Simulation summary

compound	space group	case	method	remark	theoretical energy gap [eV]	measured
Ti4CdAlC2	P-6m2	-0.8% biaxial strain in the (10-10) plane	GGA-PBEsol	-	0.00	-
PdFe	P4/mmm	on the lattice of NiFe	BLYP	-	0.00	-
As2AlB3N6	P3m1	-	r2SCAN+D3(BJ)	-	0.00	-
SnBiVTe4	R3m	-	GGA-PBEsol	-	0.00	-
Pb3SnTi2O9	P4mm	-1.5% biaxial strain in the (001) plane	HSE03	-	2.67	-
PbHgSe2	P-6m2	at 1 GPa	PBE+D3(BJ)	-	0.00	-
GaAl2PAs2	P3m1	-1.2% biaxial strain in the (0001) plane	RPBE	-	1.28	-
Sr2AlTaO6 (strontium aluminum tantalate)	P4/mmm	-	GGA-PBEsol	doubtful	1.12	-
LaCoO3 (lanthanum cobaltite)	Imma	-1.5% biaxial strain in the (010) plane	DFT-LDA	-	0.00	unstrained LaCoO3 (R-3c): band gap = 0.3 eV
BaHfO2S	P4/mmm	-	HSE06@PBE	-	3.64	-
In2CdO4	I4/mmm	at 4 GPa	GGA-PBEsol	-	0.00	-
L10 NiFe	P4/mmm	+1.6% uniaxial strain along [001], other dimensions held	GGA-PBEsol	-	0.00	-
β-Ge3N4	P63/m	started as P63	r²SCAN	-	2.60	-
GaAlN2	P3m1	+1% biaxial strain in the (0001) plane	HSE06@PBE	-	4.11	-
InAl2F9	P4/mmm	at 3 GPa	GGA-PBE	-	4.88	-
PbTiO3	P4mm	-	PBE0	-	3.71	-